Calculated properties

1. cubic MnZrF₆, under biaxial strain of +1% in the (001) plane: r2SCAN+rVV10 total magnetic moment per atom 0.6 μB/atom
2. TaCo₃ (space group No. 69): DFT-r2SCAN total magnetic moment per atom 0.7 μB/atom
3. Mo2WMn6Pt3 (space group C2/m): DFT-r2SCAN (remark: doubtful) total magnetic moment per atom 1.0 μB/atom
4. VFeSb (space group P63/mmc), -1.5% uniaxial strain along [1-100]: MS-PBEl (remark: doubtful) total magnetic moment per atom 0.5 μB/atom
5. Ba₂Cu₂CoO₂S₂ (space group No. 139), pressurized to 9 GPa: EV93 total magnetic moment per atom 0.2 μB/atom
6. VPd₇ (space group No. 225): DFT-PBEsol total magnetic moment per atom 0.1 μB/atom
7. TaMnTe₄ (space group No. 10): r2SCAN+rVV10 total magnetic moment per atom 0.7 μB/atom
8. AlCoRuNi (space group No. 47): PBEsol+SOC total magnetic moment per atom 0.6 μB/atom